Computed values

Al3P2As (space group #44) was studied in DFT (PBEsol), where its longest distance from P to its first shell of neighbours equals 2.379 Å. Within DFT (PBE), ordered In0.75Ga0.25P (space group #8) (+0.75% biaxial strain in the (001) plane) is found to have a longest distance from P to its first shell of neighbours of 2.606 Å and a strain normal to the (001) plane of -0.583 %. Within DFT (PBEsol), monoclinic nickel diphosphide (-1.6% biaxial strain in the (100) plane) is found to have a longest distance from P to its first shell of neighbours of 2.221 Å and a strain normal to the (100) plane of 1.773 %. Within DFT (PBE), ordered Ta0.5Nb0.5P (space group #44) (+0.75% uniaxial strain along [010]) is found to have a longest distance from P to its first shell of neighbours of 2.550 Å and a mean transverse strain of -0.232 %.